Computed values

Within HSE12s, CaZnP (No. 12) (+1% uniaxial strain along [010]) is found to have a computed bandgap energy of 1.13 eV. tetragonal barium peroxide (No. 139) (+4.5% shear strain between [001] and [110]) was studied in WC, where its computed min. direct gap equals 2.179 eV. K2Pd3Te4 (Fmmm) was studied in r2SCAN+rVV10+SOC, where its average volume per atom equals 29.1 Å^3/atom. Within r²SCAN, Mg2AgAlSe4 (No. 121) is found to have a unit-cell edge length a of 5.995 Å, a c of 11.34 Å, a ρ of 4.071 g/cm3, an average nearest-neighbor distance of 2.473 Å, a d_min(Al–first shell) of 2.393 Å and a maximum distance from Al to its first-shell neighbors of 2.393 Å. LiRuCl6 (No. 2) was studied in PBEsol (remark: doubtful: the gap is so narrow that the bands may be inverted), where its hole conductivity effective mass (directional harmonic mean) equals 1.538 mₑ. Ba4SrAu2S7O (No. 8) (+3% biaxial strain in the (100) plane, other dimensions held) was studied in HSE06, where its computed min. direct gap equals 1.191 eV. Within LDA, NbNiSi (P63mc) is found to have a DOS within ~0.2 eV of EF of 0.604 states/eV per atom. La6Cu3Ni (No. 38) (-0.5% uniaxial strain along [010]) was studied in HSE06, where its computed bandgap energy equals 0.00 eV. CoIrF6 (No. 148) (at 3 GPa) was studied in HISS, where its magnetic moment per atom equals 0.50 μB per atom. BaSc2Ag3 (P4/mmm) was studied in r2SCAN+SOC, where its DOS within ~0.2 eV of EF equals 0.709 states/eV per atom. Ga2NP (No. 115) was studied in HSE06, where its E_f equals -0.32 eV atom⁻¹. Within LDA, platinum silicide (No. 129) is found to have a DOS within ~0.4 eV of EF of 0.161 states/eV per atom. MgWRh2 (P4/mmm) (+3% biaxial strain in the (100) plane) was studied in HSE06, where its average volume per atom equals 15.3 Å^3/atom. ScAsS2 (No. 1) was studied in PBEsol, where its K0 equals 38 GPa. Zr2Pb2CGe3 (No. 25) was studied in MS2 (remark: doubtful: it includes the strain energy of another functional's geometry), where its E_f equals 0.46 eV atom⁻¹. MgMnCo2 (No. 123) was studied in PBEsol, where its DOS within ~0.2 eV of EF equals 0.771 states/eV per atom, its average vF equals 2.099 10⁵ m/s, its spin polarization near the Fermi level equals 57.30 %, its Voigt–Reuss–Hill shear modulus equals 82.48 GPa, its Hill Young's modulus EH equals 208.8 GPa and its elastic stiffness constant C11 equals 236.6 GPa.